Simulation summary

Crystal, Space group, Functional, Result
barium aluminum oxide, P6322, r²SCAN + SOC, valence-band spin-splitting energy 0.00 meV; conduction-electron spin splitting 0.00 meV
LaIn3S6, P21/m, r²SCAN + SOC, valence-band spin-splitting energy 0.00 meV; VB spin-splitting coefficient α 0.00 eV Å; conduction-electron spin splitting 0.00 meV; spin-splitting strength α in the conduction band 0.00 eV Å
distorted-rutile niobium(IV) oxide, I41/a, r²SCAN + SOC, valence-band spin-splitting energy 0.00 meV; VB spin-splitting coefficient α 0.00 eV Å; conduction-electron spin splitting 0.00 meV; spin-splitting strength α in the conduction band 0.00 eV Å
TiMg2CeN4, Pmn21, r²SCAN + SOC, valence-band spin-splitting energy 0.00 meV; conduction-electron spin splitting 2 meV
NbClF8, Pcca, r²SCAN + SOC, valence-band spin-splitting energy 0.00 meV; VB spin-splitting coefficient α 0.00 eV Å; conduction-electron spin splitting 0.00 meV; spin-splitting strength α in the conduction band 0.00 eV Å
ordered Sr2NI0.5Br0.5, R-3m, r²SCAN + SOC, valence-band spin-splitting energy 0.00 meV; VB spin-splitting coefficient α 0.00 eV Å; conduction-electron spin splitting 0.00 meV; spin-splitting strength α in the conduction band 0.00 eV Å
Rb3KAu2As2, Pm, r²SCAN + SOC, valence-band spin-splitting energy 0.00 meV; conduction-electron spin splitting 0.00 meV; spin-splitting strength α in the conduction band 0.21 eV Å
Na4ScSbO6, C2, r²SCAN + SOC, valence-band spin-splitting energy 3 meV; conduction-electron spin splitting 0.00 meV
BiN2F3, P21/m, r²SCAN + SOC, valence-band spin-splitting energy 0.00 meV; VB spin-splitting coefficient α 0.00 eV Å; conduction-electron spin splitting 0.00 meV; spin-splitting strength α in the conduction band 0.00 eV Å
Bi2BaO4, R-3m, r²SCAN + SOC, valence-band spin-splitting energy 0.00 meV; VB spin-splitting coefficient α 0.00 eV Å; conduction-electron spin splitting 0.00 meV; spin-splitting strength α in the conduction band 0.00 eV Å
NbSrTlS4, P21/m, r²SCAN + SOC, valence-band spin-splitting energy 0.00 meV; VB spin-splitting coefficient α 0.00 eV Å; conduction-electron spin splitting 0.00 meV; spin-splitting strength α in the conduction band 0.00 eV Å
C15H22O, P21, r²SCAN + SOC, valence-band spin-splitting energy 0.00 meV; conduction-electron spin splitting 0.00 meV
C14H8N6O2, P21/c, r²SCAN + SOC, valence-band spin-splitting energy 0.00 meV; VB spin-splitting coefficient α 0.00 eV Å; conduction-electron spin splitting 0.00 meV; spin-splitting strength α in the conduction band 0.00 eV Å
ZnLa2BaO5, I4/mcm, r²SCAN + SOC, valence-band spin-splitting energy 0.00 meV; VB spin-splitting coefficient α 0.00 eV Å; conduction-electron spin splitting 0.00 meV; spin-splitting strength α in the conduction band 0.00 eV Å
AgYP2S6, P-31c, r²SCAN + SOC, valence-band spin-splitting energy 0.00 meV; VB spin-splitting coefficient α 0.00 eV Å; conduction-electron spin splitting 0.00 meV; spin-splitting strength α in the conduction band 0.00 eV Å
ordered Cs1.5Rb0.5ZnGe, Pm, r²SCAN + SOC, valence-band spin-splitting energy 0.00 meV; VB spin-splitting coefficient α 0.05 eV Å; conduction-electron spin splitting 0.00 meV
Sr4ZrTi3O12, Pmmm, r²SCAN + SOC, valence-band spin-splitting energy 0.00 meV; VB spin-splitting coefficient α 0.00 eV Å; conduction-electron spin splitting 0.00 meV; spin-splitting strength α in the conduction band 0.00 eV Å
C19H24Cl2N2O9, P1, r²SCAN + SOC, valence-band spin-splitting energy 0.00 meV; conduction-electron spin splitting 0.00 meV
K8I3BrCl4, R-3m, r²SCAN + SOC, valence-band spin-splitting energy 0.00 meV; VB spin-splitting coefficient α 0.00 eV Å; conduction-electron spin splitting 0.00 meV; spin-splitting strength α in the conduction band 0.00 eV Å
InBO2, P41, r²SCAN + SOC, valence-band spin-splitting energy 0.00 meV; conduction-electron spin splitting 0.00 meV; spin-splitting strength α in the conduction band 0.06 eV Å
pyrite-type MgTe2, Pa-3, r²SCAN + SOC, valence-band spin-splitting energy 0.00 meV; VB spin-splitting coefficient α 0.00 eV Å; conduction-electron spin splitting 0.00 meV; spin-splitting strength α in the conduction band 0.00 eV Å
PaLuRa2O6, Fm-3m, r²SCAN + SOC, valence-band spin-splitting energy 0.00 meV; VB spin-splitting coefficient α 0.00 eV Å; conduction-electron spin splitting 0.00 meV; spin-splitting strength α in the conduction band 0.00 eV Å
C12H9N3O2S, P-1, r²SCAN + SOC, valence-band spin-splitting energy 0.00 meV; VB spin-splitting coefficient α 0.00 eV Å; conduction-electron spin splitting 0.00 meV; spin-splitting strength α in the conduction band 0.00 eV Å
ThHgNa2S4, P2/m, r²SCAN + SOC, valence-band spin-splitting energy 0.00 meV; VB spin-splitting coefficient α 0.00 eV Å; conduction-electron spin splitting 0.00 meV; spin-splitting strength α in the conduction band 0.00 eV Å
RbF·H2O, Pnma, r²SCAN + SOC, valence-band spin-splitting energy 0.00 meV; VB spin-splitting coefficient α 0.00 eV Å; conduction-electron spin splitting 0.00 meV; spin-splitting strength α in the conduction band 0.00 eV Å
Ca3SrBa2Te6, C2/m, r²SCAN + SOC, valence-band spin-splitting energy 0.00 meV; VB spin-splitting coefficient α 0.00 eV Å; conduction-electron spin splitting 0.00 meV; spin-splitting strength α in the conduction band 0.00 eV Å
SnSr2S5, P21212, r²SCAN + SOC, valence-band spin-splitting energy 1 meV; conduction-electron spin splitting 0.00 meV
Bi6MgO20As4, P-1, r²SCAN + SOC, valence-band spin-splitting energy 0.00 meV; VB spin-splitting coefficient α 0.00 eV Å; conduction-electron spin splitting 0.00 meV; spin-splitting strength α in the conduction band 0.00 eV Å
RbC3O3N7, Pca21, r²SCAN + SOC, valence-band spin-splitting energy 0.00 meV; conduction-electron spin splitting 0.00 meV
IrRhTa2Ge2, Pm, r²SCAN + SOC, valence-band spin-splitting energy 0.00 meV; VB spin-splitting coefficient α 0.07 eV Å; conduction-electron spin splitting 0.00 meV; spin-splitting strength α in the conduction band 0.07 eV Å
Rb2ZrTe3O12, R-3m, r²SCAN + SOC, valence-band spin-splitting energy 0.00 meV; VB spin-splitting coefficient α 0.00 eV Å; conduction-electron spin splitting 0.00 meV; spin-splitting strength α in the conduction band 0.00 eV Å
RhSbS4, C2/m, r²SCAN + SOC, valence-band spin-splitting energy 0.00 meV; VB spin-splitting coefficient α 0.00 eV Å; conduction-electron spin splitting 0.00 meV; spin-splitting strength α in the conduction band 0.00 eV Å